Computed values

Si4C3Ge [Pmm2], at 6 GPa | GGA-PBEsol | lowest optical phonon frequency at Γ (imaginary shown as negative): 136.5 1/cm
TiNbN2 [Pmma] | GGA-PBEsol | B_0: 318 GPa
YScN2 [Pmmn], -0.75% biaxial strain in the (001) plane | optB88-vdW (remark: doubtful: the gap is so narrow that the bands may be crossed or inverted) | computed electronic band gap: 0.06 eV
TiPTe [Immm], on the lattice of TiPSe | HISS+SOC | computed electronic band gap: 0.00 eV
TiTaMnIr [F-43m] | GGA-PBEsol | mean atomic volume: 14.4 A^3/atom
CsNaIn2O2 [Cm] | MACE-MPA-0 (machine-learned potential) | lowest optical phonon frequency at Γ (imaginary shown as negative): 46.98 1/cm
Y2HfGa5 [I4mm] | optB88-vdW (remark: doubtful: it includes the strain energy of another functional's geometry) | formation energy from the elements: -0.52 eV per atom
K2CaSn2S4 [C2/m] | GGA-PBEsol | unit-cell parameter a: 16.15 Å | cell parameter along the b axis: 4.031 Å | unit-cell parameter c: 10.27 Å | D_calc: 2.979 g/cm3 | average distance from each atom to its closest neighbor: 2.695 Å | conventional unit cell angle β: 126.2 °
InGa2AlSb2As2 [Cm] | HSE06 hybrid DFT | computed electronic band gap: 0.87 eV
VTe2 [P-6m2], -1% biaxial strain in the (0001) plane | rVV10 | magnetic moment per atom: 0.32 μ_B/atom
In5NP3As [Imm2], -3% uniaxial strain along [100], other dimensions held | HISS+SOC | computed electronic band gap: 0.82 eV
GaSb, +3% biaxial strain in the (110) plane, other dimensions held | HSE06 hybrid DFT (remark: doubtful: the result may have an error that comes from the set-up or the analysis) | computed electronic band gap: 0.24 eV [observed: unstrained GaSb (sphalerite, F-43m): band gap = 0.7 eV]
In4AuCu [I422] | r2SCAN meta-GGA | computed electronic band gap: 0.00 eV
Na2Ag2TiS4 [C222] | GGA-PBEsol | formation energy from the elements: -0.87 eV per atom
Cs2RbBr3F6 [C2/m] | GGA-PBEsol | one-third of the trace of the high-frequency dielectric tensor: 2.195 | zero-frequency electronic refractive index (directional average): 1.482
NaSr2LaSe4 [P2/m] | MS0 | formation energy from the elements: -2.04 eV per atom
AlGa2AsO7 [Cm] | SevenNet-0 (machine-learned potential) | formation energy from the elements: -1.92 eV per atom
Mo2IrZn [P4/mmm] | SevenNet-0 (machine-learned potential) | mean atomic volume: 14.9 A^3/atom
Li2AgAuZrS4 [I222] | GGA-PBEsol | polycrystalline transverse sound velocity: 1.933 km s⁻¹ | Debye temperature derived from elastic moduli: 231.2 K
Pd4Ni [I4/mmm] | PBEsol+SOC | magnetic moment per atom: 0.40 μ_B/atom
HfTiSi4C6 [Cm] | HISS | mean atomic volume: 11.5 A^3/atom
Hf2Zr2SeS4Te3 [Pm] | optPBE-vdW | electronic density of states near the Fermi level (within about 0.4 eV): 0.184 states/eV per atom
Mo6Sn2O [Fm-3m] | r2SCAN meta-GGA | mean atomic volume: 15.6 A^3/atom
LaAgMo2O8 [I-4], at 5 GPa | r²SCAN+SOC | computed electronic band gap: 2.48 eV